1. SnTiSe2S2 (space group Cm), 1/1 superlattice: rev-vdW-DF2 E_f -0.80 eV per atom